a free-standing (001) film of 6 cation layers cut from polar orthorhombic (Pca21) HfO2, polar axis c, with 2 × (O replaced by NH) on each face per 26 Å² cell, faces named by its polarization as cut | one-shot HSE06 on r²SCAN+rVV10 orbitals and geometries (remark: not checked against measurements; the film left that phase as it relaxed, and what it became depends on the search; rough, as the bare film leaves this phase) | energy change from the bare film (per O replaced by NH, taking up NH3 and giving off H2O, negative if favorable): 0.994 eV
Pca2_1 Hf0.5Zr0.5O2 (001) slab in vacuum (6 cation layers), polar axis c, Hf and Zr in alternate planes, 1×2 cell, with 3 × (OH⁻ added on the positive face and H⁺ added on the negative face) per 53 Å² cell | PBEsol on r²SCAN+rVV10 geometries (remark: not checked against measurements; includes the effect of the field from its faces' net charge; rough, as the bare film leaves this phase) | energy change from the bare film (per pair of charges put on the faces, taking up H2O, negative if favorable): -1.771 eV
a free-standing (001) film of 6 cation layers cut from polar orthorhombic (Pca21) ZrO2, polar axis c, with 2 × (O replaced by NH) on each face per 27 Å² cell, faces named by its polarization as cut | r²SCAN+rVV10 (remark: not checked against measurements; the film left that phase as it relaxed, and what it became depends on the search; rough, as the bare film leaves this phase) | energy change from the bare film (per O replaced by NH, taking up NH3 and giving off H2O, negative if favorable): 1.026 eV